Formula; Space group; Case; Theory; Remark; Result
decomposition of adsorbed IrCl(CO)₃ to adsorbed IrCl(CO)₂ and adsorbed CO on the Ir(111) surface; -; -; r2SCAN+rVV10//rev-vdW-DF2; "the same calculation in rev-vdW-DF2 missed its lab check; it probably has a faster way to split"; "transition-state energy relative to the adsorbed reactant 0.02 eV; apparent activation energy relative to the gas-phase reactant -3.93 eV"
gas-phase reaction B(tBu)3 → B(tBu)2 + tBu; -; -; PBE0-D3(BJ); -; "B-L bond length in the reactant (L = leaving ligand, bound through C) 1.625 Å; total Mayer-Wiberg bond order to the leaving ligand 0.95; relaxed force constant (1/compliance constant) of the scissile bond 275 N/m; Bader charge of the leaving ligand in the reactant -0.62 e; unrelaxed electronic dissociation energy 422 kJ mol⁻¹"
amorphous SiO₂ with a surface fluorine density of 4.1 nm⁻²; -; "C atom (in CH3; bonded to 3 H, and to Si of the surface) of reacted AlMe2Cl (split into CH3AlCl (on O) and CH3 (on Si)), adsorbed at an areal density of 0.69/nm²"; r2SCAN ΔSCF on r2SCAN+rVV10 geometries; "not checked against measurements; one small patch, and a learned potential made the glass; the surface is metastable, as it has a lower form; other products may be lower"; "ΔE_B(C 1s) relative to gaseous Me2AlCl (reference C bound to 3 H and Al) 0.62 eV; initial-state part of the C 1s shift (relative to C bonded to 3 H and Al in gaseous AlMe2Cl) 1.08 eV; final-state (screening) part of the C 1s shift (relative to C bonded to 3 H and Al in gaseous AlMe2Cl) -0.46 eV"
model native oxide of W: a-WO₃, 4.1 OH nm⁻²; -; "reaction O-[C3H9Si]* + Hf(NMe2)4 → O-Hf(NMe2)3* + [C3H9Si]NMe2 (Hf(NMe2)4 = tetrakis(dimethylamido)hafnium) at a full inhibitor layer of (dimethylamino)trimethylsilane (bound by SiMe3(NMe2) + H* → SiC3H9* + C2H7N; 2.7 per nm²), 10 Pa gas pressure, 1.46 nm² cell"; transition-state theory on rev-vdW-DF2//r2SCAN+rVV10; "not checked against measurements; a lower path may exist; a surface atom is drawn up, over an unknown barrier; an unconfirmed saddle; one patch of a glass that a learned potential made; with estimated vibrations"; "log10 of the net turnover frequency in s⁻¹ at 150 °C, neglecting competing reactions -29.2; log10 of the net turnover frequency in s⁻¹ at 250 °C, neglecting competing reactions -24.7; log10 of the net turnover frequency in s⁻¹ at 350 °C, neglecting competing reactions -21.6"
initially bare Si0.5Ge0.5(100), with buckled dimers (p(2×2)), after adsorbing 9.8 F per nm²; -; reaction 1/2 F2(g) → F(surface), 1.23 nm² surface cell; r2SCAN+rVV10; "this method missed its lab check on metals; a rebuilt layer, which a real surface needn't reach; one random arrangement of the alloy"; "average ΔE of reaction over the coverage range from zero to the present coverage -4.52 eV; average reaction energy from 8.2 per nm² to this coverage -4.45 eV"
delafossite CoPdO₂; -; r2SCAN-optimized geometry; r2SCAN + Boltzmann transport with a constant relaxation time; "this method missed its lab check on Hall coefficients for a constant mean free path; the mean Hall coefficient's sign depends on the scattering that is assumed; so anisotropic that a polycrystal's value can lie far from the mean; numerically unsure, as it hardly conducts in one direction"; "ordinary R_H at 295 K (H ∥ a, low-field limit, negative if electron-like) 6.95 ×10⁻¹⁰ m³/C; ordinary Hall resistivity per unit field ρ_H/B at 295 K for weak B along c (negative for electron-like conduction) -2.53 ×10⁻¹⁰ m³/C; orientationally averaged weak-field ordinary Hall coefficient at 295 K 3.79 ×10⁻¹⁰ m³/C"
Ga₂O₃ (amorphous); -; "O atom (bonded to 3 Ga; 2.30 Å from the defect) at interstitial H (charge -1; as a hydroxyl; nearest metals Ga at 2.4 Å, Ga at 2.4 Å, Ga at 2.8 Å, Ga at 3.2 Å and Ga at 3.4 Å)"; HSE06 on r2SCAN geometries; "such values missed their lab check; a learned potential made the glass; metals trap two of the electrons, and in HSE06 such forms are almost never as stable as charge +1; includes a lasting rearrangement of the glass"; nuclear quadrupole coupling constant C_Q of ¹⁷O 5.52 MHz
the gas-phase silylation Rh(EtCp)(CO)2 + SiH4 → Rh(SiH3)(CO)2 + EtCpH; -; EtCpH: 1-ethylcyclopentadiene; transition-state theory with Eckart tunneling on ωB97M-V//ωB97X-D3(BJ); "not checked against measurements; part of the path wasn't followed, so the barrier may be higher"; "base-10 logarithm of the high-pressure-limit probability of reaction per collision at 100 °C -23.7; base-10 logarithm of the high-pressure-limit probability of reaction per collision at 200 °C -19.6; base-10 logarithm of the high-pressure-limit probability of reaction per collision at 300 °C -16.8; base-10 logarithm of the high-pressure-limit probability of reaction per collision at 400 °C -14.8"
CH₃ on Si/Ti-terminated Ti₅Si₃(0001); -; -; detailed balance with unit sticking on rev-vdW-DF2; "this method missed its lab check on binding energies; the program warned about an electronic state"; "log10 of the rate constant for desorption in s⁻¹ at 200 °C -16.3; log10 of the rate constant for desorption in s⁻¹ at 300 °C -10.5; log10 of the rate constant for desorption in s⁻¹ at 400 °C -6.4"
bare Co(0001); -; C atom (bonded to F and 2 C, and to Co of the surface) of intact adsorbed hexafluorobutadiene, coverage 1.19 per nm²; PBEsol ΔSCF on r2SCAN+rVV10 geometries; not checked against measurements; core-level C 1s binding-energy shift (relative to C bonded to 2 C and F in gaseous C4F6, after adding the adsorbate-free surface's work function) -2.73 eV
Al1 As4 In3; P-43m, #215; Ti interstitial defect (Tiᵢ), ordered alloy; DD-RSH-CAM; "a lower state may be missing; this method missed its lab check on levels"; full width at half maximum of the emission band at 300 K for electron capture at charge +3 0.22 eV
bare Si(100), with buckled dimers (p(2×2)); -; "etch step (*Si)2(*SiF)SiF → (*Si)2SiF2 + *Si (F moving from its neighbour; once the site has reacted with 1 F2), 1.18 nm² cell"; RPBE//r2SCAN+rVV10; r2SCAN+rVV10 missed its lab check on barriers; "activation energy 1.82 eV; reverse activation barrier, E_a,rev 0.28 eV"